According to PBEsol ΔSCF on r2SCAN geometries, Si on B's site next to a vacancy of B in h-BN (P63/mmc) (at the measured lattice, charge 0, atom: N with 2 N at 1.40 to 1.46 Å and 1 Si at 1.85 Å, part of the defect) (remark: such values missed their lab check) has a N 1s core-level binding energy shift from the defect-free crystal of 1.90 eV.

According to DFT-r2SCAN, Ti replacing Si in sinoite (Si2N2O) (net spin 1 μB at charge -1 and 2 μB at charge -2) (remark: one charge is never the lowest (negative U); the spin is unsure; one charge would lose its carrier to a band; from an extrapolated curve; such values missed their lab check) has a reorganization energy in charge state -2, from the optimized geometry of charge state -1 of 0.74 eV and a mean number of phonons emitted (Huang–Rhys factor) on relaxing in charge state -2 from the charge -1 geometry of 14.

According to ωB97M(2) with measured sublimation enthalpies, the reaction Ir(CH2CHCH2)(CO)3(g) → Ir(s) + 3/2 C2H2(g) + 3 CO(g) + H2(g) (remark: the same calculation in ωB97M-V missed its lab check) has a heat of reaction at 298 K (ΔH) of 4.87 eV.

According to r2SCAN on r2SCAN+rVV10 geometries, a surface Rh atom (bonded to 9 Rh, and to 2 C of the adsorbate; 0.2 Å above the adsorbate-free surface's top heavy atom) beside reacted Cr(CO)6 (split into C4CrO4 (on Rh) and 2 × CO (on Rh)) on bare Rh(111) (coverage 1.01 per nm²) (remark: other products may be lower) has an atoms-in-molecules (AIM) charge on Rh in the ground state of 0.11 e and a final-state Bader charge of Rh, including the core-hole charge of 0.00 e.

At the r2SCAN+rVV10 level, the band of the Hf-O stretch of OH bonded to Hf (mixed with the bend of OH bonded to Hf; the lower in wavenumber of 2 such; one mode per cell) at the reacting site before the step O-Hf(C5H5)(OH)2* + H2O → O-Hf(OH)3* + CpH (earlier: HfCp(NMe2)3 binds at O-H and loses NMe2 as HNMe2, then H2O replaces the grafted group's NMe2 with OH, releasing HNMe2 (twice)) on α-cristobalite SiO2(101) surface with 4.9 single silanol groups per nm² (1.6 nm² cell) (remark: less sure, as it couples to atoms that were held) shows an assigned motion's contribution to the vibrational band of 47 %.

According to PBE0-D3(BJ)/SMD//B3LYP-D4, aqueous Ta-O scission with HF2⁻ as the etching species (TaO(OH)2-OTaO(OH)2 cluster for Ta2O5) (2 further explicit waters, etchant at 1 mol/L, a path on which the metal first binds the new group) (remark: this method missed its lab check; in ωB97M-V/SMD it lies below a neighboring minimum, so is no barrier from that side; includes the metal's uptake of water; the metal may hold too few waters; forms with a further bridge, which can be much lower, were left out) has a G_rel of the Ta–F bond-forming, H-transfer transition state TS1 (25 °C, zero at separated reactants) of -25.8 kJ mol⁻¹.

At the DFT-r2SCAN level, a free-standing 1.84 nm thick (100) film of tetragonal NbP (I41md) (11 atomic layers) (remark: this method missed its lab check on elements' work functions; magnetic here, unlike the bulk, perhaps spuriously) shows a work function of 4.69 eV.

At the rev-vdW-DF2//r2SCAN+rVV10 level, the etch reaction ZnF2(s) + 2 Htfac(g) → Zn(tfac)2(g) + 2 HF(g) (tfac = trifluoroacetylacetonate) of crystalline ZnF2 (P42/mnm) (remark: only r2SCAN+rVV10 has a lab check's verdict) shows a total reaction energy per atom removed of 1.32 eV.

At the PBEsol on r2SCAN geometries level, Ag migration by the vacancy mechanism in IrO2 (P42/mnm) (on Ir's site, paired with a vacancy of Ir) (remark: not checked against measurements; a structure wasn't relaxed in its final electronic state) shows a solute–vacancy binding enthalpy at 0 K (positive when the pair is bound) of 0.09 eV.

At the DD-r2SCAN level, N replacing O in ZrHfO4 (Pc) (on the O site with 1 Hf + 2 Zr neighbours at a mean 2.11 Å, net spin 0 μB at charge +3 and 1 μB at charge +2, in a metastable form at charge +2) (remark: it has rearranged away from the named sites; a lower electronic state was found; such values missed their lab check) shows a reorganization energy in charge state +3, from the optimized geometry of charge state +2 of 2.39 eV and a reorganization energy in charge state +2, from the optimized geometry of charge state +3 of 3.77 eV.

According to HSE06-D3(BJ) on r2SCAN+rVV10 geometries, one Br atom on free-standing graphene with a six-atom hole (one ring) (where it lands) has a total magnetization of 1 μ_B, a m_opp,max within the PAW sphere of 0.56 μ_B and a μ_max (PAW sphere) of 0.56 μ_B.

According to HSE06 on r2SCAN geometries, the recoil ejection of H from the surface of Si0.5Ge0.5(100)-(2×1), with one H on each dimer atom, then modified (added HCl: 1.6 per nm²) (kick along the outward normal to the H atom, which has 1 H-Ge bond to the surface and lies 0.49 Å below the highest atom, 1.22 nm² cell at 0 K) (remark: not checked against measurements) has an energy required to fully detach neutral H without re-optimisation of any atomic positions of 3.15 eV.

At the r2SCAN on r2SCAN+rVV10 geometries level, a surface Ga atom (bonded to 3 O, and to N of the adsorbate; 1.1 Å below the adsorbate-free surface's top heavy atom) beside the adsorbed product of the step Hf(NMe2)3* → Hf(NMe2)2* + NMe2* (earlier: Hf(NMe2)4 dissociates at its bond to NMe2) on clean amorphous InGaZnO4 (coverage 0.86 per nm²) (remark: one small patch, and a learned potential made the glass; the product may have lower forms) shows an atoms-in-molecules (AIM) charge on Ga in the ground state of 1.83 e and a final-state Bader charge of Ga, including the core-hole charge of 2.19 e.

According to HISS, Cl replacing C in 3C-SiC (F-43m) (net spin 0 μB at charge +3 and 1 μB at charge +2) (remark: such values missed their lab check) has a reorganization energy in charge state +3, from the optimized geometry of charge state +2 of 0.14 eV, a mean number of phonons emitted (Huang–Rhys factor) on relaxing in charge state +3 from the charge +2 geometry of 1.5, a 1D effective phonon energy ħΩ, charge +3, +3/+2 CCD of 73 meV, a reorganization energy in charge state +2, from the optimized geometry of charge state +3 of 0.13 eV, a mean number of phonons emitted (Huang–Rhys factor) on relaxing in charge state +2 from the charge +3 geometry of 1.4 and a 1D effective phonon energy ħΩ, charge +2, +3/+2 CCD of 71 meV.

At the rev-vdW-DF2 level, the reaction (CH3)2NNH2* → N(CH3)2* + NH2* on Mo(110) precovered with 10.7 NH per nm² (1.12 nm² cell) (remark: this method missed its lab check on clean surfaces' barriers; further bonds break past the saddle) shows an energy barrier for the surface reaction from the adsorbed initial state of 0.73 eV.

At the TASK level, an O vacancy with added 2 H near the interface of monoclinic HfO2(001) on amorphous SiO2 (2.0 Å into the amorphous SiO2 from interface 1) (remark: one site in one model; the same calculation in HSE06 missed its lab check) shows an ε(+2/0) − E_VBM (monoclinic HfO2) of 3.20 eV.